Calculated properties

PET-OMat-S (machine-learned potential) run on tetragonal Ti4CoCu8Al3 (P4/mmm), -1.6% (001) biaxial strain finished: elastic strain energy = 1.048 meV/atom, average in-plane stress (σ_xx + σ_yy)/2 (tensile > 0) = -0.730 GPa
r²SCAN run on orthorhombic Ru3Ni2GeSi4 (Amm2) finished: density = 8.264 g/cm3, average nearest-neighbor distance = 2.443 Å, cell length a = 2.928 Å, lattice constant b = 4.117 Å, mean Ru-site bond distance (CN = 14) = 2.700 Å
PET-OMat-S (machine-learned potential) run on tetragonal CaRuCuSi2 (I-4m2), -1.5% biaxial strain parallel to (001), zero out-of-plane strain finished: elastic strain energy = 5.573 meV/atom, average in-plane stress (σ_xx + σ_yy)/2 (tensile > 0) = -3.730 GPa
HSEsol+SOC run on cubic NaBa4Ta3O12 (Im-3m), under +1.5% shear between [110] and [001] finished: calculated minimum vertical band gap = 4.451 eV
HSE run on monoclinic CsRb2I3Br6 (C2/m) finished: CBM effective mass = 0.78 m0
r2SCAN+SOC run on TiMo3W2PtIr (Pm) finished: electronic density of states near the Fermi level (within about 0.2 eV) = 0.923 states/eV per atom
SOGGA11-X run on trigonal InAl5As3Sb3 (P3m1) finished: average volume per atom = 27.2 A^3/atom
GGA-PBEsol run on monoclinic Hg4SSe3 (C2/m) finished: electronic density of states near the Fermi level (within about 0.2 eV) = 0.466 states/eV per atom
PET-OMat-S (machine-learned potential) run on triclinic Al2TeSe2 (P1) finished: frequency of the lowest Γ-point optical mode (negative values denote imaginary frequencies) = 48.57 cm⁻¹
GGA-PBEsol run on tetragonal SmMnSi (P4/nmm) finished: calculated band-gap energy = 0.00 eV
r2SCAN+rVV10 run on tetragonal Nb8Re (I4/mmm), P = 16 GPa finished: electronic density of states near the Fermi level (within about 0.2 eV) = 0.972 states/eV per atom
HSE06+D3 run on trigonal HfPtS4 (P-3m1) finished: density = 6.756 g/cm3, average nearest-neighbor distance = 2.450 Å, cell length a = 3.568 Å, unit-cell edge length c = 22.37 Å, mean Hf-site bond distance (CN = 6) = 2.522 Å
GGA-PBEsol run on monoclinic ZrTi2Nb6 (C2/m) finished: frequency of the lowest Γ-point optical mode (negative values denote imaginary frequencies) = 94.84 cm⁻¹
GGA-PBEsol run on tetragonal Mn3Pt5 (P4/mmm) (remark: not the ground state; without LO-TO splitting) finished: top zone-centre optical mode = 258 cm⁻¹
TPSSh run on triclinic C6F8O4 (P-1), P = 3 GPa finished: calculated minimum vertical band gap = 4.126 eV
GGA-PBEsol run on monoclinic CoIrPt2Cu2 (C2/m) finished: total magnetic moment per atom = 0.42 Bohr magnetons per atom
LDA+U run on SrPbCuO2F2 (Cmcm) finished: electronic density of states near the Fermi level (within about 0.4 eV) = 0.257 states/eV per atom
r2SCAN+rVV10 run on rhombohedral MnAl2TiO6 (R3), -0.5% (0001) biaxial strain (remark: not the ground state) finished: average volume per atom = 9.4 A^3/atom
MACE-MPA-0 (machine-learned potential) run on monoclinic Ga2AlAs3 (Cm) finished: frequency of the lowest Γ-point optical mode (negative values denote imaginary frequencies) = 56.37 cm⁻¹
MACE-MPA-0 (machine-learned potential) run on tetragonal Mn2RhAuSb2 (P-4m2) finished: C44 = 29.56 GPa, polycrystalline Poisson's ratio ν (Hill average) = 0.380, longitudinal sound speed in the polycrystalline material = 3.813 km s⁻¹, transverse elastic wave velocity in the polycrystal = 1.675 km s⁻¹, θ_D from elastic constants = 205.3 K
r²SCAN run on cubic Zr6GeSb (Pm-3) finished: density = 7.218 g/cm3, average nearest-neighbor distance = 2.816 Å, cell length a = 5.546 Å, mean Zr-site bond distance (CN = 14) = 3.223 Å
HSE run on LiNbO3-type ZnSnO3 (R3c) finished: calculated band-gap energy = 3.15 eV [measured: band gap 3.4 eV]
SOGGA11 run on Zr2FeZn3 (P63/mmc) (remark: doubtful) finished: maximum site-projected spin moment = 1.620 μ_B
r2SCAN+D3(BJ) run on Bi3SbSe2Te4 (Pm) finished: cell length a = 7.412 Å, lattice constant b = 4.274 Å, unit-cell edge length c = 10.55 Å, density = 7.244 g/cm3, average nearest-neighbor distance = 3.012 Å, angle β between the conventional lattice vectors a and c = 103.5 deg
SevenNet-0 (machine-learned potential) run on CuLi2InF6 (R3) finished: incompressibility = 47 GPa
TASK run on monoclinic C16H11BrO (P21/c), P = 3 GPa finished: hole eff. mass (directional harmonic avg.) = 2.851 m0
DFT-LDA run on orthorhombic RuNiCu5Al (Pmm2), P = 4 GPa finished: calculated band-gap energy = 0.00 eV
r²SCAN run on monoclinic Ga6As3P2Sb (Cm), ε_[001] = +3%, uniaxial finished: cell length a = 6.967 Å, lattice constant b = 11.94 Å, unit-cell edge length c = 7.217 Å, density = 4.879 g/cm3, average nearest-neighbor distance = 2.438 Å, smallest first-neighbour distance of arsenic = 2.380 Å
GGA-PBEsol run on hexagonal Hf2ScN (P63/mmc), +1.5% (10-10) biaxial strain finished: electronic density of states near the Fermi level (within about 0.2 eV) = 1.077 states/eV per atom, elastic strain energy = 6.183 meV/atom, average in-plane stress (σ_xx + σ_yy)/2 (tensile > 0) = 3.789 GPa
r²SCAN run on monoclinic IrPTe (P21/c) finished: transverse elastic wave velocity in the polycrystal = 3.121 km s⁻¹, θ_D from elastic constants = 383.9 K
WC run on SnNi3S4 (P-43m) finished: electronic density of states near the Fermi level (within about 0.2 eV) = 0.880 states/eV per atom
GGA-PBEsol run on trigonal Ga4AlBAs6 (P3m1), in the unit cell of Ga4AlBP6 finished: C33 = 231.2 GPa, C44 = 39.45 GPa, polycrystalline Poisson's ratio ν (Hill average) = 0.335, longitudinal sound speed in the polycrystalline material = 5.801 km s⁻¹, transverse elastic wave velocity in the polycrystal = 2.892 km s⁻¹, θ_D from elastic constants = 363.9 K